Simulation summary

atomic O adsorbed on Si-terminated tetragonal WSi2(112) precovered with 9.6 F per nm² (1.24 nm² cell) was studied in rev-vdW-DF2 (remark: this method missed its lab check on clean surfaces; the surface itself rearranges; may include a further rebuilding of the surface), where its formation energy (against H2O(g) and H2(g)) equals -1.35 eV and its change in adsorption energy from the clean surface (positive if weaker) equals -0.40 eV.
A Ga atom (bonded to 4 O; 3.03 Å from the defect) at an O vacancy with one H 2.6 Å away (charge -1; as H on metal; the missing O was bonded to 2 In and 1 Ga; the metals nearest to the vacant site are Ga at 1.6 Å, In at 1.9 Å, In at 2.0 Å, Ga at 3.6 Å and In at 3.7 Å) in amorphous InGaO_x (In/Ga = 1/1) was studied in LAK on r2SCAN geometries (remark: such values missed their lab check; a learned potential made the glass; metals trap two of the electrons, and in HSE06 such forms are almost never as stable as charge +1), where its quadrupole coupling C_Q of ⁷¹Ga equals -8.0 MHz.
Within HISS, interstitial H near the interface of pseudomorphic In0.5Ga0.5P on GaAs(001) (4.2 Å into the GaAs from interface 1, bonded to 1 As + 1 Ga at charge +1, bonded to 1 Ga at charge -1) (remark: one site in one model; a metastable level in HSE06; the same calculation in HSE06 missed its lab check) is found to have a transition level above valence band of GaAs (+1/0) of 1.41 eV.
Si2H6 adsorbed on Si-terminated MnP-type RhSi(011) (axes b < a < c) precovered with 4.4 CH2CHCH2 per nm² (1.58 nm² of surface per periodic cell) was studied in optB88-vdW//rev-vdW-DF2 (remark: the same calculation in rev-vdW-DF2 missed its lab check on clean surfaces; an adsorbed state may be short-lived; it binds differently on the clean surface), where its change in adsorption energy from the clean surface (positive if weaker) equals 0.26 eV.
Within transition-state theory on r2SCAN+rVV10 with PBEsol's prefactor, a Pt adatom on Ru(10-10) (remark: this method missed its lab check on barriers; the slab's magnetism may be an artefact) is found to have a rate per path of hopping in the easiest direction (25 °C) of 190000 s⁻¹, a rate per path of hopping in the easiest direction (100 °C) of 6.3e+06 s⁻¹, a rate per path of hopping in the easiest direction (250 °C) of 3.5e+08 s⁻¹ and a rate per path of hopping in the easiest direction (400 °C) of 3.3e+09 s⁻¹.
a single Zn adatom on monolayer WSe2 was studied in r2SCAN+rVV10, where its distance to the nearest Se atom (at the easiest hop's saddle) equals 3.44 Å, its height above the clean surface's outermost atom (at the easiest hop's saddle) equals 3.00 Å, its Bader charge (at the easiest hop's saddle) equals 0.04 e and its magnitude of its Hirshfeld spin moment (at the easiest hop's saddle) equals 0.00 μB.
Within RPBE//rev-vdW-DF2, the reaction Ti(CH3)2Cp2* → Ti(CH3)2(Cp)* + (Cp)* on Si-terminated C54-TiSi2(111) precovered with 7.7 CH3 per nm² (1.82 nm² of surface per periodic cell) (remark: the surface itself rearranges; only an estimate, as no saddle converged; it binds differently on the clean surface) is found to have an energy of the transition state less that on the clean surface, both relative to the gas of 1.61 eV.
Within r2SCAN on HSE06 geometries, the Nb_Si defect in β-trisilicon tetranitride (charge -1, spin 1, about Cs symmetry, nucleus: N with 2 Si at 1.66 to 1.67 Å and 1 Nb at 2.02 Å, 2.02 Å from the atom with the most spin, mean of 2 alike) (remark: in a test radical the isotropic part was over 25% off the all-electron value) is found to have an isotropic ¹⁴N hyperfine coupling a of -0.08 MHz and an axial ¹⁴N hyperfine coupling b (A∥ = a + 2b) of 1.23 MHz.
An O atom (bonded to 3 In and 1 Zn; 3.87 Å from the defect) at an O vacancy (charge 0; the missing O was bonded to 1 In and 2 Zn; nearest metals Zn at 1.4 Å, Zn at 1.7 Å, In at 1.9 Å, Zn at 3.4 Å and Zn at 3.5 Å) in amorphous InZnO_x (In/Zn = 1/1) was studied in DFT (r2SCAN) (remark: not checked against measurements; a learned potential made the glass; with the core hole its sign may differ), where its initial-state O 1s binding-energy shift (relative to its element's mean in the defect-free film) equals -0.09 eV and its initial-state O 1s binding-energy shift (relative to the same atom without the defect) equals -0.01 eV.
Within HSE06 on r2SCAN geometries, a Zn atom (bonded to 5 O at 1.96 to 2.35 Å) in amorphous InZnO_x (In/Zn = 1/2) (non-defective cell, melt-quench realization 4) (remark: such values missed their lab check; a learned potential made the glass; the sign means little, as η is near 1) is found to have a quadrupole coupling C_Q of ⁶⁷Zn of -16.1 MHz.
the Si-H bond cleavage of cluster SiH2(GeH3)-H (SiGe model) by HF2⁻(aq) with NH4⁺(aq) (extra explicit H2O: 3, etchant: 1 mol/L, preassociated, mechanism: associative) was studied in B3LYP-D4/C-PCM (remark: this method missed its lab check), where its Gibbs energy rise at 25 °C (between the two points that set ωB97M-V's barrier) equals 92.0 kJ/mol.
Within PBEsol on HSE06 geometries, the (O_P + O_P) complex in cubic indium(III) phosphide (F-43m) (charge +1, spin 1/2, about Cs symmetry, nucleus: P with 4 In at 2.55 to 2.62 Å, 2.62 Å from the atom with the most spin, mean of 2 alike) (remark: this charge is never the stable one; the isotropic part lacks core polarization; in a test radical the isotropic part was over 25% off the all-electron value) is found to have an isotropic ³¹P hyperfine coupling a of 127 MHz and an axial ³¹P hyperfine coupling b (A∥ = a + 2b) of 33.5 MHz.
Within DFT (r2SCAN), heavily calcium-doped GaAs (F-43m, 1.4×10²¹ dopant atoms/cm³ on 6.25% of the gallium sites) (neutral dopants in a periodic supercell, undoped r2SCAN lattice parameters, without SOC) (remark: not checked against measurements) is found to have a shift on doping of the lowest level into which the valence band edge splits of -0.700 eV, a spectral weight of the lowest level into which the valence band edge splits of 8 %, a shift on doping of the second-lowest level into which the valence band edge splits of 0.080 eV and a spectral weight of the second-lowest level into which the valence band edge splits of 88 %.
the elementary step Si3H8* → SiH3SiH2SiH2* + H* on the Si termination of tetragonal MoSi2(112) at 8.1 nm⁻² Cl precoverage (1.24 nm² of surface per periodic cell) was studied in harmonic transition-state theory on RPBE//rev-vdW-DF2 (remark: the surface itself rearranges; the layer has a lower arrangement that the search missed; the layer rearranges into a higher form than its reference, and a lower one may exist; may include a further rebuilding of the surface; the reactant is unbound in this method, so this means little), where its log10 of the forward rate constant in s⁻¹ (200 °C) equals -9.1, its log10 of the forward rate constant in s⁻¹ (300 °C) equals -5.3 and its log10 of the forward rate constant in s⁻¹ (400 °C) equals -2.7.
Within r2SCAN+rVV10, the band of the O-H stretch of OH bonded to Hf (the 2nd highest in wavenumber of 3 such; one mode per cell) at the reacting site after the step O-Hf(NEtMe)(OH)2* + H2O → O-Hf(OH)3* + HNEtMe (earlier: Hf(NEtMe)4 binds at O-H and loses NEtMe as HNEtMe, then H2O replaces the grafted group's NEtMe with OH, releasing HNEtMe (twice)) on OH-terminated α-cristobalite SiO2(101) with 4.9 single Si-OH groups per nm² (cell covering 1.6 square nanometres) (remark: the product may have lower forms) is found to have a mean length of the stretching bonds of 0.959 Å and a Cartesian force constant between the bond's two atoms (along the bond) of 51.2 eV/Å².
the intermediate in the aqueous cleavage of the Si-C bond of Si(OH)3-CH3 (a cluster model of a low-k organosilicate) by acid hydrolysis with H3O⁺ (no further explicit waters, etchant at 1 mol/L, direct path with no adduct; at this point: with the bond whole) was studied in B3LYP-D4/C-PCM, where its Si-C distance (bond to the leaving group) equals 2.486 Å.